crystal  system  method  remark  result
NH2/NH-terminated β-Si3N4(0001) (6.0 NH2 nm⁻², 6.0 NH nm⁻²)  band of the N-H stretch of hydrogen-bonded NH bonded to two Si (the higher in wavenumber of 2 such; one mode per cell) at the reacting site after the step N-H* + SiMe3Cl → N-SiMe2Cl* + CH4, 1.5 nm² cell  DFT (PBEsol)  not checked against measurements; the product may have lower forms; rough, from few k-points  infrared intensity per cell, sum of the two in-plane polarizations 400 km/mol
pristine Ge(001)(2×1)  band of the Ge-H stretch of GeH bonded to three Ge (one mode per cell) at the reacting site after the step Si2H6(g) → Si2H5* + H* (at neighbouring atoms of two dimers in one row (bare Ge and bare Ge)), 2.6 nm² cell  DFT (PBEsol)  not checked against measurements; the product may have lower forms  integrated IR absorption intensity per cell, polarised along the surface normal 18 km/mol
otherwise H-passivated (110) surface of Si  band of the Si-H stretch of SiH bonded to three Si (3 modes per cell) at the reacting site after the step PH3(g) → PH2* + H* (at two bonded surface atoms (bare Si and bare Si)), 1.3 nm² cell  r2SCAN+rVV10  not checked against measurements; this method's intensities are noisy on Si and Ge, and weak ones by twofold or more; the product may have lower forms  integrated IR absorption intensity per cell, polarised along the surface normal 21 km/mol
bare α-quartz SiO2(0001), closed by siloxane bridges  band of the rock of CH3 bonded to C (mixed with the N-C stretch of CH3 bonded to N; C-C stretch of CH3 bonded to C; the 2nd highest in wavenumber of 4 such; one mode per cell) at the reacting site after the step Hf(NEtMe)4 → Hf(NEtMe)3* + NEtMe*, 1.4 nm² cell  r2SCAN+rVV10  not checked against measurements; the product may have lower forms  integrated IR absorption intensity per cell, polarised along the surface normal 16 km/mol
AlN(10-10) with 1 ML NH2 atop surface Al and 1 ML H atop surface N (one per site)  band of the N-H stretch of weakly hydrogen-bonded NH bonded to three Al (one mode per cell) at the reacting site after the step N-H* + HfCl4 → N-HfCl3* + HCl, 0.9 nm² cell  rev-vdW-DF2  not checked against measurements; the product may have lower forms  integrated IR absorption intensity per cell, polarised along the surface normal 32 km/mol
surface-hydroxylated α-Al2O3(0001) with bridge-bonded OH at an areal density of 15.3 nm⁻²  band of the umbrella of CH3 bonded to O (3 modes per cell) at the reacting site after the step O-H* + Hf(OMe)4 → O-Hf(OMe)3* + MeOH, 1.4 nm² cell  r2SCAN+rVV10  not checked against measurements; the product may have lower forms  integrated IR absorption intensity per cell, polarised along the surface normal 0.8 km/mol
bare Co(0001) surface  band of the twist of CH2 bonded to C and S (mixed with the rock of CH3 bonded to C; the lower in wavenumber of 2 such; one mode per cell) at the reacting site after the step EtSH → SEt* + H* (EtSH dissociates at a bond to H), 0.8 nm² cell  DFT (PBEsol)  not checked against measurements; the product may have lower forms  integrated IR absorption intensity per cell, polarised along the surface normal 0.0 km/mol
clean GaN(0001)-2×2 with Ga adatoms  band of the wag of H bonded to two Ga (mixed with the bend of GaH bonded to three N; one mode per cell) at the reacting site after the step H2(g) → H* + H* (at an adatom and the nearest rest atom (bare Ga and bare Ga)), 1.0 nm² cell  DFT (PBEsol)  not checked against measurements; the product may have lower forms; less sure, as it couples to atoms that were held; rough, from few k-points  infrared intensity per cell, sum of the two in-plane polarizations 31 km/mol
hydroxylated (-111)-oriented monoclinic HfO2 surface with 2.3 × 10¹⁴ terminal and 2.3 × 10¹⁴ bridging OH per cm²  band of the bend of OH bonded to two Hf (the 3rd highest in wavenumber of 5 such; one mode per cell) at the reacting site after the step O-H* + HfI4 → O-HfI3* + HI, 1.3 nm² cell  DFT (PBEsol)  not checked against measurements; the product may have lower forms; rough, from few k-points  infrared intensity per cell, sum of the two in-plane polarizations 150 km/mol
hydroxylated β-Ga2O3(010), with 5.8 terminal OH and 5.8 bridging OH per nm²  band of the bend of OH bonded to Ga (the highest in wavenumber of 4 such; 2 modes per cell), 1.4 nm² cell  r2SCAN+rVV10  not checked against measurements; noisy force constants  integrated IR absorption intensity per cell, polarised along the surface normal 39 km/mol
amorphous InGaZnO4 with 6.9 OH/nm²  band of the O-H stretch of weakly hydrogen-bonded OH bonded to Ga (one mode per cell), 1.2 nm² cell  DFT (PBEsol)  not checked against measurements; one small patch, and a learned potential made the glass  integrated IR absorption intensity per cell, polarised along the surface normal 0.0 km/mol
Si0.25Ge0.75(001) slab with 2×1 reconstruction and H passivation of the remaining surface sites  band of the Si-Ge stretch of GeH3 bonded to Si (mixed with the motion of the slab's own bonds; 2 modes per cell) at the reacting site after the step Ge2H6(g) → GeH3* + GeH3* (at the two atoms of one dimer (bare Si and bare Si)), 2.5 nm² cell  DFT (PBEsol)  not checked against measurements; the product may have lower forms  integrated IR absorption intensity per cell, polarised along the surface normal 0.0 km/mol